First-principles data

Within DFT-HSE06, CsTlCu2Cl4 (010) in I222 (4.0 Å film) is found to have a surface energy of 0.08 J/m2.